Computed values

## Ca2InMg in Cmcm
r2SCAN results
interband ε2 (0.5 eV): 80
interband ε2 (0.75 eV): 56
interband ε2 (1 eV): 41
interband ε2 (1.25 eV): 27
interband ε2 (1.5 eV): 23
interband ε2 (2 eV): 11

## Ba4CaInAl5 in P-6m2
r2SCAN results
interband ε2 (3 eV): 14
interband ε2 (5 eV): 4.1

## GaPd5Y6 in Cmmm
r2SCAN results
interband ε2 (0.5 eV): 67
interband ε2 (0.75 eV): 37
interband ε2 (1 eV): 22
interband ε2 (1.25 eV): 13
interband ε2 (1.5 eV): 10
interband ε2 (2 eV): 7.5

## Mg10SrZn2 in Fmmm
r2SCAN results
interband ε2 (0.5 eV): 142
interband ε2 (0.75 eV): 78
interband ε2 (1 eV): 52
interband ε2 (1.25 eV): 44
interband ε2 (1.5 eV): 31
interband ε2 (2 eV): 16

## Pd2Pt3Zn3 in Immm
r2SCAN results
interband ε2 (0.5 eV): 102
interband ε2 (0.75 eV): 56
interband ε2 (1 eV): 41
interband ε2 (1.25 eV): 32
interband ε2 (1.5 eV): 33
interband ε2 (2 eV): 27

## Ni3Pd2Se8 in C2/m
r2SCAN results
interband ε2 (3 eV): 10
interband ε2 (5 eV): 3.7

## Ni2SbTe in P-3m1
r²SCAN+rVV10 results
interband ε2 (3 eV): 12
interband ε2 (5 eV): 8.8

## Ga2MgRh3 in P6/mmm
r2SCAN results
interband ε2 (3 eV): 6.4
interband ε2 (5 eV): 5.5

## Ba4CrNb3O12 in Im-3m
r²SCAN+U results
interband ε2 (3 eV): 0.25
interband ε2 (5 eV): 4.9

## Au2Zn6Zr in C2/m
r2SCAN results
interband ε2 (3 eV): 21
interband ε2 (5 eV): 5.2

## Sn5Y2 in Pmmn
r2SCAN results
interband ε2 (0.5 eV): 84
interband ε2 (0.75 eV): 65
interband ε2 (1 eV): 43
interband ε2 (1.25 eV): 35
interband ε2 (1.5 eV): 28
interband ε2 (2 eV): 19

## LaYIn6 in P-6m2
r2SCAN results
interband ε2 (0.5 eV): 84
interband ε2 (0.75 eV): 59
interband ε2 (1 eV): 64
interband ε2 (1.25 eV): 57
interband ε2 (1.5 eV): 47
interband ε2 (2 eV): 26